Calculated properties

crystal	symmetry	system	theory	remark	result
SiSn	F-43m	-1% uniaxial strain along [111]	DFT (PBE)	doubtful: the gap is so narrow that the bands may be inverted	hole effective mass mh* harmonically averaged over directions 0.062 m_0
ZrOSe	No. 115	-	DFT (PBEsol)	-	hole effective mass mh* harmonically averaged over directions 0.520 m_0
GeSi2O6	C2	-	DFT-LDA	-	hole effective mass mh* harmonically averaged over directions 3.234 m_0
Al2B3N3P2	No. 8	at 10 gigapascals	DFT (PBE)	-	hole effective mass mh* harmonically averaged over directions 0.442 m_0
ZrO2	No. 137	+3.6% [110] uniaxial strain	DFT (PBEsol)	-	hole effective mass mh* harmonically averaged over directions 1.342 m_0; ΔE vs. the undeformed cell 17.91 meV/atom; σ_uniaxial (tensile > 0) 14.61 GPa
MgSb2TiS6	No. 146	-	DFT (PBEsol)	-	hole effective mass mh* harmonically averaged over directions 0.619 m_0
K3TaNb2O9	No. 8	under biaxial strain of +2% in the (100) plane, other dimensions fixed	DFT (PBEsol)	doubtful	hole effective mass mh* harmonically averaged over directions 1.811 m_0
Ca3Mn2O7	Cmcm	-	DFT (PBE)	-	hole effective mass mh* harmonically averaged over directions 2.324 m_0; highest spin magnetic moment among all atomic sites 2.398 μB
SiGe5N8	No. 6	+1.5% biaxial strain parallel to (001)	vdW-DF2	doubtful	hole effective mass mh* harmonically averaged over directions 1.562 m_0
InGaZnO4	No. 160	-	PBE+D3(BJ)	-	hole effective mass mh* harmonically averaged over directions 0.973 m_0
ScN	No. 194	+0.75% biaxial strain parallel to (0001)	optB88-vdW	-	hole effective mass mh* harmonically averaged over directions 0.351 m_0; ΔE vs. the undeformed cell 1.579 meV/atom; mean biaxial stress (tension positive) 2.464 GPa
hexagonal CsMgCl3	-	+0.75% [0001] uniaxial strain	r²SCAN+rVV10	-	hole effective mass mh* harmonically averaged over directions 1.853 m_0; ΔE vs. the undeformed cell 0.195 meV/atom; σ_uniaxial (tensile > 0) 0.466 GPa
ZrSnGeSi3N8	No. 160	+2.4% [0001] uniaxial strain	DFT (PBEsol)	-	hole effective mass mh* harmonically averaged over directions 0.350 m_0; ΔE vs. the undeformed cell 5.471 meV/atom; σ_uniaxial (tensile > 0) 6.821 GPa
Cs4RhCuC4	No. 164	under biaxial strain of +4.5% in the (11-20) plane, other dimensions fixed	vdW-DF	doubtful	hole effective mass mh* harmonically averaged over directions 6.830 m_0
Li6NbAsO8	No. 3	+1% [010] uniaxial strain	vdW-DF-C09	doubtful	hole effective mass mh* harmonically averaged over directions 1.877 m_0
corundum-type In2O3	No. 167	under biaxial strain of +3% in the (0001) plane, other dimensions fixed	DFT (PBE)	-	hole effective mass mh* harmonically averaged over directions 2.690 m_0
Ta2O5	No. 59	ε = +3% along [001], all other strain components zero	GLLB-SC	-	hole effective mass mh* harmonically averaged over directions 2.526 m_0
W2Mo2S5Se3	No. 6	-	GLLB-SC	-	hole effective mass mh* harmonically averaged over directions 0.811 m_0
Al2Te3	No. 9	-	DFT (PBEsol)	doubtful	hole effective mass mh* harmonically averaged over directions 0.428 m_0
Pb2SnTiO6	No. 123	-	DFT (PBEsol)	-	hole effective mass mh* harmonically averaged over directions 0.489 m_0
AlBN2	No. 187	-	rev-vdW-DF2	doubtful	hole effective mass mh* harmonically averaged over directions 1.921 m_0
La2Y2Al2O9	No. 156	-	DFT-LDA	doubtful	hole effective mass mh* harmonically averaged over directions 8.921 m_0
B-Nb2O5	-	-0.8% [010] uniaxial strain	DFT (PBEsol)	-	hole effective mass mh* harmonically averaged over directions 3.832 m_0; ΔE vs. the undeformed cell 0.347 meV/atom; σ_uniaxial (tensile > 0) -1.178 GPa
MgZnSn2O6	No. 146	-	DFT (PBEsol)	doubtful	hole effective mass mh* harmonically averaged over directions 2.020 m_0